DFT results

Formula & Space group & Case & Functional & Remark & Result \\
\hline
Ta2W6NbMo & Amm2 & - & r²SCAN & - & bulk elastic modulus 275 GPa \\
La2YCu3O6 & C2/m & (110)-oriented surface, 10.8 Å film & SevenNet-0 (machine-learned potential) & - & specific surface energy 0.62 J/m² \\
Al2O3 & P63/mmc & (10-10) surface, 10.5 Å film & LDA & - & E_vac − E_VBM 6.40 eV \\
MnPt7Si2 & I4/mmm & - & PBEsol & not the ground state & transverse wave speed cT in a polycrystalline solid 2.249 km/s; ΘD (elastic) 304.8 K \\
Ca2ScPd4Ge3 & P-4m2 & neutral nitrogen interstitial, 30-atom cell & r²SCAN+SOC & - & near-Fermi-level density of states (DOS, window half-width ≈ 0.4 eV) 0.504 states/eV per atom \\
Ca2CoNiN2 & Pmmm & - & r²SCAN & doubtful: the cells may be in different spin or electronic states, so their differences needn't come from the stated change & near-Fermi-level density of states (DOS, window half-width ≈ 0.4 eV) 0.541 states/eV per atom \\
In5NAs3Sb & R3m & (11-20)-oriented surface, 6.3 Å film & r²SCAN & - & electron affinity 4.36 eV \\
Cd3Zn2S2Te3 & R3m & (11-20)-oriented surface, 6.4 Å film & HSE06 & - & E_vac − E_VBM 5.97 eV \\
Zn4SiGeO8 & I-4 & - & r²SCAN & - & optical transition energy (median) 10.93 eV; E_mix (ref. Zn2SiO4 and Zn2GeO4, both I-42d) 3.491 meV atom⁻¹ \\
CoPt2Cu & R3m & - & AM05 & - & near-Fermi-level density of states (DOS, window half-width ≈ 0.2 eV) 0.862 states/eV per atom; Fermi-surface average of vF 4.026 10⁵ m/s; near-EF spin polarization -51.64 %; largest local spin magnetic moment μ_spin 1.839 Bohr magnetons \\
FeGeOS & P212121 & (010)-oriented surface, 7.2 Å film & LDA & - & calculated energy gap 0.00 eV \\
Ti2WSi2 & P4/mbm & (101)-oriented surface, 10.6 Å film & PBEsol & - & near-Fermi-level density of states (DOS, window half-width ≈ 0.2 eV) 0.563 states/eV per atom \\
La4Zn3Ga & R-3m & - & PBEsol & - & calculated energy gap 0.00 eV \\
La3W2N6 & I4/mmm & (101)-oriented surface, 7.8 Å film & r²SCAN & - & near-Fermi-level density of states (DOS, window half-width ≈ 0.2 eV) 0.254 states/eV per atom \\
InSnSb & P3m1 & (11-20) surface, 8.6 Å film & HISS+SOC & doubtful: it includes the strain energy of another functional's geometry & specific surface energy 0.38 J/m² \\
MgAgInSe3 & Cm & - & PBEsol & - & E_form -0.64 eV/atom \\
KO2Cl & Cmcm & selenium replacing chlorine, 1 in 8 & HSE06 & doubtful: the result may have an error that comes from the set-up or the analysis & largest local spin magnetic moment μ_spin 0.178 Bohr magnetons \\
BiSbV2O8 & Pnc2 & - & optB88-vdW & doubtful: it includes the strain energy of another functional's geometry & E_form -2.14 eV/atom \\
B8PAs6Sb & Cm & - & r²SCAN & - & calculated maximum bandgap in the neighbourhood of the Fermi energy 1.050 eV; calculated energy gap between occupied and unoccupied states 1.050 eV \\
ordered Hf0.5Ti0.5Te2 & Imma & - & HSE06 & - & near-Fermi-level density of states (DOS, window half-width ≈ 0.4 eV) 0.185 states/eV per atom \\
stage-2 lithiated graphite (LiC12) & - & free-standing 2D crystal, 3 layers & LDA & - & near-Fermi-level density of states (DOS, window half-width ≈ 0.2 eV) 0.139 states/eV per atom \\
B2 IrAl & Pm-3m & magnesium replacing aluminum, 1 in 16 & r²SCAN & - & substitutional energy 0.24 eV \\
Sc2C3N6 & R32 & - & HSE06 & - & E_form -0.79 eV/atom \\
ordered Hg0.875Zn0.125Te & Amm2 & gold replacing mercury (site 2 of 4), 1 in 14 & MACE-MPA-0 (machine-learned potential) & - & substitutional energy 0.15 eV \\